Calculated properties

According to r2SCAN, the (001) surface of orthorhombic TiPdP (titanium palladium phosphide) (Pnma, #62) (film thickness 10.9 Å) has a DOS within ~0.2 eV of EF of 0.830 states/eV per atom. According to r2SCAN+D3(BJ), an I-on-Se substitution in monoclinic Ge₂S₃Se (Cm, #8) (x_I = 16.7%) has a calculated maximum gap around the Fermi energy of 1.346 eV and a calculated gap between the highest occupied and lowest unoccupied levels of 0.187 eV. At the PET-OMat-S (machine-learned potential) level, a neutral vacant Sn site in tetragonal intermetallic Cu₃Sn (I4/mmm, #139) (32-atom supercell, Sn-rich conditions) shows a formation energy of 1.16 eV. According to r2SCAN, a (110)-oriented film of intermetallic NiFe (~10 Å slab cut parallel to {110} of the cubic parent structure, with Mo occupying the outermost Fe sites) (remark: doubtful) has a DOS within ~0.2 eV of EF of 0.944 states/eV per atom, a spin polarisation near the Fermi level of -43.43 % and a largest local spin magnetic moment μ_spin of 3.071 μB. According to SOGGA, tetragonal SmCo₂Si₂ (samarium cobalt silicide) (I4/mmm, #139) has a DOS within ~0.2 eV of EF of 1.930 states/eV per atom, a spin polarisation near the Fermi level of 72.76 % and a largest local spin magnetic moment μ_spin of 5.290 μB. According to r2SCAN+rVV10, the (001) surface of monoclinic RhTaO₄ (rhodium tantalum oxide) (P2/c, #13) (film thickness 10.2 Å) has an electron affinity (EA) of 5.53 eV. According to PBEsol, a Co-on-vanadium substitution (next to 6 N) in trigonal C₃N₃V₂Zr₄ (P3m1, #156) (1 of 6 replaced) has a DOS within ~0.4 eV of EF of 0.343 states/eV per atom, a spin polarisation near the Fermi level of -2.49 % and a largest local spin magnetic moment μ_spin of 1.752 μB. At the PBEsol level, a Se-on-P substitution in NaCl-type neptunium phosphide (x_Se = 25%) shows a unit cell dimension a of 5.569 angstrom, a ⟨dNN⟩ (dopant site, 6-fold coordination) of 2.784 angstrom and a change in cell volume per atom of 2.566 %. According to r2SCAN+D3(BJ), an isolated sheet of orthorhombic STeW (Pmma, #51) (layer count 1) has an energy of cleavage of 0.45 J/m². According to r2SCAN, a (001)-oriented film of Sc₅Bi₄Se (scandium bismuth selenide) (thickness ≈ 15 Å, indices referred to the ordered cell) has an E_vac − EF of 3.93 eV. At the MACE-MPA-0 (machine-learned potential) level, the (110) surface of tetragonal intermetallic Zr₅Mo (P4/mmm, #123) (film thickness 4.7 Å) shows a surface energy γ of 1.40 J/m². At the TM level, an I-on-Se substitution (3-fold site) in monoclinic As₂SSe₂ (C2/m, #12) (1 of 12 replaced) shows a M_tot per cell of 1 μB and a largest local spin magnetic moment μ_spin of 0.137 μB. According to HISS, monoclinic Hf₂Zr₃C₅ (hafnium zirconium carbide) (C2/m, #12) has a calculated electronic band gap of 0.00 eV. At the r2SCAN level, cubic YRu₄As₁₂ (yttrium ruthenium arsenide) (Im3̄, #204) shows a formation enthalpy of -0.50 eV atom⁻¹. According to TASK, an Y-on-W substitution (site 2 of 2) in γ-tungstia (1 of 8 replaced) has a M_tot per cell of 3 μB and a largest local spin magnetic moment μ_spin of 0.630 μB. At the PET-OMAD-S (machine-learned potential) level, monoclinic CGe₂Si₂Sn (Cm, #8) shows a volume per atom of 18.8 A^3/atom. According to optPBE-vdW, the (112̄0) surface of hexagonal C₂Hf₄SeSn (P6̄m2, #187) (film thickness 8.4 Å) has an E_vac − EF of 3.93 eV. At the r2SCAN level, trigonal NaLiZnO₂ (sodium lithium zinc oxide) (P3m1, #156) shows a unit cell dimension a of 3.271 angstrom and a unit-cell edge length c of 5.774 angstrom. According to PBEsol, a Ge-on-C substitution (4-fold site) in rhombohedral Al₂C₅Si₂Zr₂ (R3̄m, #166) (1 of 15 replaced) has an energy of substitution of 4.25 eV. According to PBEsol, CdZn3Te4 (Cm) has a volume per atom of 29.4 A^3/atom. At the SOGGA level, the (001) surface of orthorhombic intermetallic ScPdGa (Pnma, #62) (film thickness 3.7 Å) (remark: doubtful: it includes the strain energy of another functional's geometry) shows a surface energy γ of 1.95 J/m². At the LDA level, the (001) surface of tetragonal beryllium diphosphide (P4₁2₁2, #92) (film thickness 17.0 Å) shows an E_vac − E_VBM of 5.57 eV. At the HSEsol level, Ti substituting for In (next to 3 As and 1 P) in In4Ga2PAs5 (C2) (1 in 12) (remark: doubtful: a hybrid seldom loses a moment, so this one has probably kept a false state from its start) shows a calculated maximum gap around the Fermi energy of 0.772 eV, a calculated gap between the highest occupied and lowest unoccupied levels of 0.000 eV, a M_tot per cell of 0.000 μB and a largest local spin magnetic moment μ_spin of 0.000 μB. At the optB88-vdW level, a (001) film of Ag4Cu5 (about 12 Å thick ({531} on the underlying cubic axes), with Al for the outermost Ag) shows a DOS within ~0.2 eV of EF of 0.347 states/eV per atom.